Calculated properties

## GaIn5S8 (No. 82), at 8 GPa
PET-OMAD-S (machine-learned potential) results
remark: doubtful: it relaxed to a cell whose proportions differ from the given one's by over 8%
lowest optical-branch frequency at the BZ center (negative for an imaginary mode): -44.42 1/cm

## B20 RuGe, +1% [111] uniaxial strain
r2SCAN meta-GGA results
lowest optical-branch frequency at the BZ center (negative for an imaginary mode): 116.8 1/cm

## monoclinic As2Se3 (P21/c), -3% uniaxial strain along [001]
HSE06+D3(BJ) results
lowest optical-branch frequency at the BZ center (negative for an imaginary mode): 23.32 1/cm

## BiAlZn2O6 (No. 146), (11-20)-plane biaxial strain: -3%, cell clamped out of plane
r2SCAN meta-GGA results
lowest optical-branch frequency at the BZ center (negative for an imaginary mode): 142.7 1/cm
mean clamped-ion dielectric constant: 4.822
mean long-wavelength refractive index: 2.196

## Tl2ZnSe4 (No. 111)
GGA-PBEsol results
lowest optical-branch frequency at the BZ center (negative for an imaginary mode): 36.81 1/cm

## PdTiGe (No. 216), ε_biax = +1.5% in the (110) plane
GGA-PBEsol results
lowest optical-branch frequency at the BZ center (negative for an imaginary mode): 199.2 1/cm

## ZnPd4La (No. 65), ε_biax = -1.5% in the (100) plane
HISS results
lowest optical-branch frequency at the BZ center (negative for an imaginary mode): 53.09 1/cm

## Cu5W (No. 155)
GGA-PBEsol results
lowest optical-branch frequency at the BZ center (negative for an imaginary mode): 84.21 1/cm

## SiGe (No. 186), ε_biax = +0.5% in the (10-10) plane
DFT-LDA results
lowest optical-branch frequency at the BZ center (negative for an imaginary mode): 64.95 1/cm

## Hg5Se4Te (R3m)
r2SCAN meta-GGA results
lowest optical-branch frequency at the BZ center (negative for an imaginary mode): 15.01 1/cm

## α-strontium metasilicate (No. 15), ε_biax = +3.6% in the (001) plane
GGA-PBEsol results
lowest optical-branch frequency at the BZ center (negative for an imaginary mode): 77.42 1/cm
mean clamped-ion dielectric constant: 2.768
mean long-wavelength refractive index: 1.664
observed: unstrained SrSiO3 (C2/c): refractive index = 1.599 (at 589 nm, middle principal value)

## InCuSn2 (No. 123)
GGA-PBEsol results
lowest optical-branch frequency at the BZ center (negative for an imaginary mode): -47.37 1/cm

## Sc2NbZn (P4/mmm), -1.2% biaxial strain in the (100) plane
r2SCAN meta-GGA results
lowest optical-branch frequency at the BZ center (negative for an imaginary mode): 128.0 1/cm

## chalcopyrite copper gallium ditelluride, +3% [110] uniaxial strain
HSE06 hybrid DFT results
lowest optical-branch frequency at the BZ center (negative for an imaginary mode): 57.35 1/cm

## InGa2AlSb4 (P-42m)
GGA-PBEsol results
lowest optical-branch frequency at the BZ center (negative for an imaginary mode): 41.78 1/cm

## In2CF2 (No. 164)
r2SCAN meta-GGA results
lowest optical-branch frequency at the BZ center (negative for an imaginary mode): 114.6 1/cm

## Al2Mg2S2Se3 (No. 164)
PET-OMat-S+D3(BJ) (machine-learned potential) results
lowest optical-branch frequency at the BZ center (negative for an imaginary mode): 38.99 1/cm

## SnCoMnTi (No. 216)
GGA-PBEsol results
lowest optical-branch frequency at the BZ center (negative for an imaginary mode): 226.3 1/cm

## LiZnPO4 (I-4), +0.5% uniaxial strain along [100]
r2SCAN meta-GGA results
lowest optical-branch frequency at the BZ center (negative for an imaginary mode): 172.6 1/cm
mean clamped-ion dielectric constant: 2.593
mean long-wavelength refractive index: 1.610

## Zr2NiSn (P21/m)
MACE-MPA-0 (machine-learned potential) results
lowest optical-branch frequency at the BZ center (negative for an imaginary mode): 62.58 1/cm

## lithium niobite (No. 194)
GGA-PBEsol results
lowest optical-branch frequency at the BZ center (negative for an imaginary mode): 70.55 1/cm
average lattice thermal conductivity at 300 K: 22.74 W/m-K
basal-plane (⊥ c) lattice thermal conductivity at T = 300 K: 31.52 W/m-K
phonon thermal conductivity along the c-axis at 300 K: 5.191 W/m-K
lattice thermal conductivity (κxx + κyy + κzz)/3 at 300 K with one isotope per element: 23.12 W/m-K

## BaMgO2 (P4/nmm)
vdW-DF3-opt2 results
lowest optical-branch frequency at the BZ center (negative for an imaginary mode): 82.21 1/cm

## NiCu4 (I4/m)
HSE06 hybrid DFT results
lowest optical-branch frequency at the BZ center (negative for an imaginary mode): 154.6 1/cm

## AuKRbP (No. 40)
GGA-PBEsol results
lowest optical-branch frequency at the BZ center (negative for an imaginary mode): 45.42 1/cm

## Cu2CdGeTe4 (I-42m), +1.6% uniaxial strain along [001]
DFT-LDA results
lowest optical-branch frequency at the BZ center (negative for an imaginary mode): 44.30 1/cm

## Cu2PbSrO2Se2 (No. 156)
r2SCAN+rVV10 results
lowest optical-branch frequency at the BZ center (negative for an imaginary mode): 38.59 1/cm

## Pd3W (No. 139), +1% [110] uniaxial strain
PET-OMAD-S (machine-learned potential) results
lowest optical-branch frequency at the BZ center (negative for an imaginary mode): 122.9 1/cm

## Al6Ag (No. 12)
EAM (force field) results
lowest optical-branch frequency at the BZ center (negative for an imaginary mode): 82.41 1/cm

## Sb4O2S2TeSe (No. 8), -2% [010] uniaxial strain
r2SCAN+D3(BJ) results
lowest optical-branch frequency at the BZ center (negative for an imaginary mode): 35.68 1/cm

## In4CuNi (No. 123), at 6 GPa
r2SCAN meta-GGA results
lowest optical-branch frequency at the BZ center (negative for an imaginary mode): 84.43 1/cm

## InAl3P4 (Amm2), at 1.5 GPa
r2SCAN meta-GGA results
lowest optical-branch frequency at the BZ center (negative for an imaginary mode): 71.12 1/cm
average lattice thermal conductivity at 300 K: 38.13 W/m-K
lattice thermal conductivity (κxx + κyy + κzz)/3 at 300 K with one isotope per element: 38.22 W/m-K

## CuAgZn (No. 107)
HSE06 hybrid DFT results
lowest optical-branch frequency at the BZ center (negative for an imaginary mode): 125.3 1/cm